According to DFT (PBE), an ultrathin sheet of ordered W0.75Mo0.25S1.75Te0.25 (-2.4% biaxial strain in its plane) (remark: doubtful) has an EA of 3.48 eV.
At the WC level, an ultrathin sheet of PbSnO2 (+2% biaxial strain in its plane) (remark: doubtful) shows an EA of 3.21 eV.
According to PBE0@PBE, an ultrathin sheet of ZrNCl (-1.5% uniaxial strain in its plane, at right angles to a shortest lattice vector) has an EA of 3.91 eV.
At the HSEsol level, a sheet of MoWS4 (+4.5% uniaxial strain in its plane, at right angles to a shortest lattice vector) shows an EA of 4.34 eV.
According to DFT (PBE), a sheet of GeBi2S2Te2 (remark: doubtful) has an EA of 5.26 eV.
According to LAK, a sheet of BiOI (+3% uniaxial strain along a shortest lattice vector, other dimensions held) has an EA of 4.52 eV.
According to DFT-LDA, an ultrathin sheet of ordered GaSe0.5S0.5 (remark: doubtful) has an EA of 4.00 eV.
At the rev-vdW-DF2 level, an ultrathin sheet of WAsBr (remark: doubtful) shows an EA of 5.01 eV.
At the rev-vdW-DF2 level, an ultrathin sheet of ordered Sn0.5Ge0.5Sb2Te4 (+2% uniaxial strain along a shortest lattice vector) shows an EA of 4.39 eV.
At the PBE+U level, a sheet of MnBiSbTe4 (+1.2% biaxial strain in its plane) shows an EA of 4.20 eV.
At the HSE06 hybrid DFT level, a sheet of CdZnCl4 shows an EA of 3.02 eV.
According to DFT (PBE), a sheet of Sb4Se3Te3 (-1.5% biaxial strain in its plane) has an EA of 4.64 eV.
At the r2SCAN meta-GGA level, an ultrathin sheet of AlOCl shows an EA of 1.38 eV.
At the HSE06 hybrid DFT level, a sheet of Zr3SSe5 shows an EA of 4.92 eV.
At the DFT (PBE) level, an ultrathin sheet of ordered PbS0.5Se0.5 (remark: doubtful) shows an EA of 2.90 eV.
According to DFT (PBEsol), an ultrathin sheet of ScSbSe2Te (remark: doubtful) has an EA of 4.86 eV.
At the DFT (PBEsol) level, an ultrathin sheet of ordered Sb2S1.5Se0.5Te (+1.2% uniaxial strain in its plane, at right angles to a shortest lattice vector) (remark: doubtful) shows an EA of 4.63 eV.
According to HSE06 hybrid DFT, a sheet of CoCl2 (+1.2% biaxial strain in its plane) has an EA of 4.05 eV.
According to PBEsol+D3, a sheet of CuCl has an EA of 3.77 eV.
At the HSE06@PBE level, a sheet of Ge2SSe (+1% uniaxial strain in its plane, at right angles to a shortest lattice vector) shows an EA of 3.04 eV.
According to DFT-LDA, an ultrathin sheet of MoTe2 (+1.2% biaxial strain in its plane) has an EA of 4.07 eV.
According to DFT (PBEsol), an ultrathin sheet of BiTeCl (-1.6% uniaxial strain along a shortest lattice vector) (remark: doubtful) has an EA of 4.01 eV.
At the r2SCAN meta-GGA level, an ultrathin sheet of TiSnS4 shows an EA of 6.31 eV.
At the HSE06@PBE level, an ultrathin sheet of GaSe (on the lattice of GaS) shows an EA of 3.31 eV.